formula; symmetry; theory; static electronic refractive index (DFT+DMFT)
cubic YMn3Al4O12; Im-3; PBEsol+DMFT at 600 K with no U on the anions, paramagnetic, at long wavelengths; 2.162